- Cr2(NH3)6(NH2)3I3 [P63/mmc]: r2SCAN+rVV10 average atomic basin volume of chromium from Bader analysis 8.4 Å3, average atomic basin volume of nitrogen from Bader analysis 14.9 Å3, average atomic basin volume of hydrogen from Bader analysis 4.2 Å3, average atomic basin volume of iodine from Bader analysis 54.1 Å3